First-principles data

Formula; System; Theory; Remark; Silicon 2p3/2 ionisation energy referred to the adsorbate-free surface's vacuum level after calibration against a single measured line [eV]; Si 2p3/2 relative binding energy (substrate line set to zero) [eV]; Si 2p3/2 CLS in the initial-state approximation, relative to the substrate peak [eV]; Si 2p3/2 core-level shift from the substrate line (final-state part only) [eV]
silicon (100) surface (2×1) whose dimers each carry one hydrogen atom and one OH group, with all the groups on the same side of the row; "surface Si atom (bonded to H and 2 Si, and to C of the adsorbate; 1.4 Å below the adsorbate-free surface's top heavy atom) beside reacted acetic acid (inserted into a surface Si-Si bond), coverage 0.85 per nm²"; r2SCAN ΔSCF on r2SCAN+rVV10 geometries; other products may be lower; 104.04; 0.46; 0.00; 0.46